First-principles data

## LaPd2PtB [P4mm]
r²SCAN results
magnetic moment: 0.00 μB per atom

## SrBeI4 [Pnma]
r²SCAN results
ρ_calc: 4.03 g/cm3
E_hull (compound itself excluded from the hull): 45 meV atom⁻¹
energy of cohesion: 3.03 eV per atom